Computed values

Within DD-PBE0 on HSE06 geometries, the B-S pair (BSi–SC) in 4H-SiC (4H polytype, charge 0, spin 1/2, on the hexagonal site of C and the hexagonal site of Si, about Cs symmetry, nucleus: Si with 4 C at 1.88 to 1.89 Å, 5.65 Å from the atom with the most spin) (remark: the cell is far too small for this state; sensitive to the k-mesh) is found to have a net spin within the atom's Voronoi cell of 0.013 electrons. Within DD-PBE0 on HSE06 geometries, a Hg-on-Si substitution (HgSi) in β-Si3N4 (charge -1, spin 1/2, about Cs symmetry, nucleus: Si with 4 N at 1.66 to 1.75 Å, 4.17 Å from the atom with the most spin, mean of 2 alike) is found to have a net spin within the atom's Voronoi cell of 0.003 electrons. The W interstitial (W_{i}) in zinc-blende Si0.5Ge0.5 (an ordered alloy, charge +1, spin 1/2, about C3v symmetry, nucleus: Si with 4 Ge at 2.40 to 2.43 Å and 1 W at 2.52 Å, 2.52 Å from the atom with the most spin) was studied in HSE06 (remark: sensitive to the k-mesh), where its net spin within the atom's Voronoi cell equals 0.014 electrons, its l = 0 projected spin population in the atom's PAW sphere equals -0.006 electrons, its integrated p spin density inside the atomic PAW sphere equals -0.017 electrons and its d-orbital spin population in the atom's PAW sphere equals 0.016 electrons. Within r2SCAN on HSE06 geometries, Ir on Zr's site in monoclinic ZrO2 (space group P21/c) (charge +1, spin 1, about C1 symmetry, nucleus: Zr with 7 O at 2.04 to 2.27 Å, 3.21 Å from the atom with the most spin) (remark: the ground state is unsure) is found to have a net spin within the atom's Voronoi cell of 0.003 electrons. The Sr-Ta pair (SrHf–TaHf) in o-HfO2 (space group Pca21, no. 29) (charge 0, spin 1/2, about C1 symmetry, nucleus: Hf with 7 O at 2.01 to 2.31 Å, 2.08 Å from the atom with the most spin) was studied in PBEsol on HSE06 geometries (remark: this charge is never the stable one; the electron may be partly the host's own), where its net spin within the atom's Voronoi cell equals -0.007 electrons. Ta on Ga's site in zinc-blende GaP (space group F-43m) (charge 0, spin 1, about Td symmetry, nucleus: P with 4 Ga at 2.35 to 2.36 Å, 5.96 Å from the atom with the most spin, mean of 12 alike) was studied in HSE06, where its net spin within the atom's Voronoi cell equals 0.005 electrons and its integrated p spin density inside the atomic PAW sphere equals 0.002 electrons. Within DD-PBE0 on HSE06 geometries, the Au-Ge pair (AuSi–GeSi) in Si (charge +1, spin 1, about Cs symmetry, nucleus: Si with 4 Si at 2.35 to 2.36 Å, 5.94 Å from the atom with the most spin, mean of 4 alike) (remark: the ground state is unsure) is found to have a net spin within the atom's Voronoi cell of 0.032 electrons. The Ga-vacancy pair (GaHf–VO) in ordered Hf0.5Zr0.5O2 (space group Pc, no. 7) (polar orthorhombic phase, Hf and Zr in alternate (001) planes, charge 0, spin 1/2, on the O site with 2 Hf and 1 Zr at a mean 2.11 Å, about C1 symmetry, nucleus: Hf with 6 O at 2.00 to 2.23 Å, 3.97 Å from the atom with the most spin) was studied in r2SCAN on HSE06 geometries (remark: this charge is never the stable one), where its net spin within the atom's Voronoi cell equals 0.049 electrons. The Hf-vacancy pair (HfAl–VAl) in AlN (charge -1, spin 1/2, about C1 symmetry, nucleus: Al with 4 N at 1.87 to 1.89 Å, 1.89 Å from the atom with the most spin) was studied in HSE06, where its net spin within the atom's Voronoi cell equals 0.003 electrons, its l = 0 projected spin population in the atom's PAW sphere equals -0.003 electrons, its integrated p spin density inside the atomic PAW sphere equals -0.005 electrons and its d-orbital spin population in the atom's PAW sphere equals 0.005 electrons. Within PBEsol on HSE06 geometries, the C-S pair (CO–SO) in quartz (SiO2) (space group P3221, no. 154) (charge +1, spin 1/2, about C1 symmetry, nucleus: Si with 3 O at 1.58 to 1.60 Å and 1 S at 2.27 Å, 3.61 Å from the atom with the most spin) is found to have a net spin within the atom's Voronoi cell of 0.051 electrons. The Ga-Ga pair (GaAs–GaAs) in GaAs (charge +1, spin 1/2, about Cs symmetry, nucleus: Ga with 3 As at 2.44 to 2.46 Å and 1 Ga at 2.56 Å, 2.56 Å from the atom with the most spin, mean of 2 alike) was studied in PBEsol on HSE06 geometries (remark: the ground state is unsure), where its net spin within the atom's Voronoi cell equals 0.103 electrons. Within r2SCAN on HSE06 geometries, the C-S pair (CGe–SGe) in Ge (at the measured lattice, charge +1, spin 1/2, about C3v symmetry, nucleus: C with 3 Ge at 1.99 to 2.00 Å, part of the defect and with the most spin) is found to have a net spin within the atom's Voronoi cell of 0.660 electrons. Within PBEsol on HSE06 geometries, the Mg-Zn pair (MgAl–ZnAl) in α-Al2O3 (charge -1, spin 1/2, about C1 symmetry, nucleus: Mg with 6 O at 1.93 to 2.09 Å, part of the defect, 1.98 Å from the atom with the most spin) (remark: HSE06, which gave the structure, may spread the hole too far) is found to have a net spin within the atom's Voronoi cell of 0.000 electrons.